Computed values

At the DFT-r2SCAN level, LaPdP (P63/mmc) shows a N(E_F) of 0.17 per eV per atom.